Calculated properties

Crystal & Space group & System & Functional & Result \\
\hline
Cu₂ZnSnSe₂S₂ & C2, monoclinic & superlattice period 1 + 1 & DFT (PBEsol) & enthalpy of formation -0.42 eV atom⁻¹ \\
Nb2AsP & Pmm2 & 1 + 1 superlattice & DFT (r2SCAN) & calculated bandgap 0.00 eV \\
ScCdInC₂ & P4̄m2, tetragonal & - & DFT (PBE) & mean atomic volume 17.3 A^3/atom \\
PtClBr & - & sheet, two layers, turned 180°, Br over Pt & PBE+D3(BJ) & unit-cell parameter a 3.769 Å; ⟨dNN⟩ 2.566 Å; thickness t measured between outermost atomic centres 8.195 Å; distance between the centres of the two layers 5.432 Å \\
CoO₂ (cobalt dioxide) & - & 2D slab & r2SCAN+D3(BJ) & unit-cell parameter a 2.777 Å; ⟨dNN⟩ 1.857 Å; thickness t measured between outermost atomic centres 1.873 Å \\
Au₂CuPdIn₃Sn & Pmm2, orthorhombic & superlattice period 3 + 3 & DFT (PBE) & enthalpy of formation -0.21 eV atom⁻¹ \\
CsSnClI₂ & P4/mmm, tetragonal & - & PET-OMat-S (machine-learned potential) & compression modulus 18 GPa \\
ordered Sn₀.₅Ge₀.₅SSe & P3m1, trigonal & superlattice period 1 + 1 & GW (G0W0@PBE) & calculated bandgap 0.66 eV \\
ordered In₀.₅Al₀.₅As₀.₅P₀.₅ & Pmm2, orthorhombic & - & DFT (PBEsol) & calculated bandgap 1.01 eV \\
ZrSnSe₂S₂ & Pm, monoclinic & superlattice period 1 + 1 & DFT (LDA) & near-Fermi-level density of states (DOS, window half-width ≈ 0.4 eV) 0.215 states/eV per atom \\
InS (indium monosulfide) & - & 2D slab, 180°-twisted bilayer with S in the hollow position & PBE+D3(BJ) & ionization energy 6.09 eV \\
CoNiSi₄ & P4/mmm, tetragonal & - & DFT (PBEsol) & near-Fermi-level density of states (DOS, window half-width ≈ 0.4 eV) 0.188 states/eV per atom \\
ZrS₂ (zirconium(IV) sulfide) & - & 2D slab, 2L, parallel orientation, S eclipsing S & DFT (LDA) & calculated direct band gap 1.537 eV \\
WS2 & - & sheet & rev-vdW-DF2 & unit-cell parameter a 3.169 Å; ⟨dNN⟩ 2.416 Å; thickness t measured between outermost atomic centres 3.155 Å \\
ordered Ge₀.₅Sn₀.₂₅Si₀.₂₅O₂ & P1, triclinic & superlattice period 1 + 1 & DFT (PBEsol) & average bond length from Sn to its 4 closest atoms 1.951 Å \\
ordered K₂AgAs₀.₅P₀.₅ & C2/m, monoclinic & superlattice period 2 + 2 & PET-OMAD-S (machine-learned potential) & compression modulus 22 GPa \\